Calculations on Th2In [I4/mcm] with DFT (r2SCAN) yield a shear modulus of 28 GPa and a Young's modulus of 75 GPa. With DFT (r2SCAN), we obtain for berthierite (FeSb2S4) [Pnma] a largest atomic moment of 3.37 μB, a magnetisation of 0.00 T and a lead of parallel spins over the best other order of -30 meV per magnetic atom. With r2SCAN+rVV10, we obtain for a (0 1 0)-oriented surface of KTbCdTe3 (potassium terbium cadmium telluride) [Cmcm, #63] a surface energy of 0.27 J/m². With Boltzmann equation in r2SCAN, with Al's mass set to 69.7, we obtain for Ga2AlN3 (gallium aluminum nitride) [Cmc21, #36] (temperature: 300, grain: 20, mass of: Al, mass: 69.7) a mean lattice thermal conductivity in grains of 20 nm at 300 K by the Boltzmann equation in r2SCAN, with one element's mass changed of 18.28 W/(m K). With phonons alone in r2SCAN, at 300 K, we obtain for intermetallic Sr3Zn3In2 [Cmcm, #63] a mean free path of electrons at 300 K in r2SCAN, with any correction for spin-orbit coupling of 4.6 nm and a phonon-limited resistivity at 300 K of 59.66 μΩ cm. Calculations on intermetallic Pt3Tl [Pm-3m, #221] (spin-orbit: if heavy) with Eliashberg theory (on r2SCAN's linear response, with PBEsol's spin-orbit correction) yield a superconducting temperature by isotropic Eliashberg theory in r2SCAN, with any correction for spin-orbit coupling of 0.9 K, a superconducting temperature by anisotropic Eliashberg theory in r2SCAN, with any correction for spin-orbit coupling of 1.1 K, an electron-phonon coupling λ of 0.53, a logarithmic mean energy of the phonons that couple in r2SCAN, with any correction for spin-orbit coupling of 9.0 meV, a Sommerfeld coefficient γ in r2SCAN, with any correction for spin-orbit coupling of 11.18 mJ/(mol K²) and a London penetration depth without defects in r2SCAN, with any correction for spin-orbit coupling of 68 nm. With DFT (r2SCAN), we obtain for intermetallic BaCdGa3 [I-4m2, #119] a redness a* less yellowness b* of 0.4. With HSE06 with independent particles, at long wavelengths, we obtain for wurtzite MgTe [P63mc] (wavelength: 193) a long-wave refractive index by independent particles on HSE06's bands of 2.24 and a long-wave birefringence by independent particles on HSE06's bands of 0.018. Calculations on double perovskite Ba2NiMoO6 (temperature: 300, grain: 50) with r2SCAN+U (remark: without scattering by spins) yield a lattice thermal conductivity in its best direction at 300 K by the Boltzmann equation in r2SCAN+U of 6.58 W/(m K), a mean lattice thermal conductivity with one isotope of each element at 300 K by the Boltzmann equation in r2SCAN+U of 6.68 W/(m K), a lattice thermal conductivity along a at 300 K by the Boltzmann equation in r2SCAN+U of 6.58 W/(m K), a lattice thermal conductivity along b at 300 K by the Boltzmann equation in r2SCAN+U of 6.58 W/(m K) and a lattice thermal conductivity along c at 300 K by the Boltzmann equation in r2SCAN+U of 6.58 W/(m K). Calculations on KLaO2 (potassium lanthanum oxide) [R-3m, #166] with r2SCANh (remark: without LO-TO splitting) yield a highest zone-center phonon of 426 cm⁻¹. With DFT (r2SCAN), we obtain for SmAgAs2 (samarium silver arsenide) [Pnma, #62] (remark: 4f moments left out) a magnetic moment of 0.00 μB per atom. Calculations on Ag2ZnSiO4 [Pc, #7] with hybrid DFT (HSE06) (remark: without LO-TO splitting) yield a highest zone-center phonon of 931 cm⁻¹.